Computed values

1. F-terminated amorphous Al2O3 (7.2 F nm⁻²), reaction F* + Hf(NEtMe)4 → NEtMe* + HfF(NEtMe)3 (Hf(NEtMe)4 = tetrakis(ethylmethylamido)hafnium), 2.22 nm² cell: r2SCAN+rVV10 (remark: one patch of a glass that a learned potential made; the slab has a lower form) N-Al distance of the bond formed in the reaction, in the product geometry 1.78 Å